First-principles data

According to vdW-DF-cx, Ba₂N (R3̄m) has a barrier to sliding of 0.29 meV/Å² and a barrier to sliding, at the harder gap if there are two of 0.29 meV/Å².
According to r²SCAN+D4, Sb₂Te₃ (P3̄c1) has a barrier to sliding of 0.75 meV/Å² and a barrier to sliding, at the harder gap if there are two of 0.75 meV/Å².
According to r²SCAN+D4, SiSbH (P3̄m1) has a barrier to sliding of 1.59 meV/Å² and a barrier to sliding, at the harder gap if there are two of 2.78 meV/Å².
At the r²SCAN+U+rVV10 level, CuV₂F₁₂ (P1̄) shows a barrier to sliding of 1.74 meV/Å².
At the r²SCAN+rVV10 level, Ba2YCu2Si2 (R-3m) shows a barrier to sliding of 0.21 meV/Å² and a barrier to sliding, at the harder gap if there are two of 0.21 meV/Å².
According to r²SCAN+U+rVV10, CoO₂ (P3̄1m) has a barrier to sliding of 4.20 meV/Å² and a barrier to sliding, at the harder gap if there are two of 4.20 meV/Å².
At the r²SCAN+rVV10 level, Rb₂Ca₇ (P3̄m1) shows a barrier to sliding of 0.09 meV/Å² and a barrier to sliding, at the harder gap if there are two of 0.09 meV/Å².
At the r²SCAN+rVV10 level, TiNb2S9 (P21/m) shows a barrier to sliding of 2.21 meV/Å² and a barrier to sliding, at the harder gap if there are two of 2.21 meV/Å².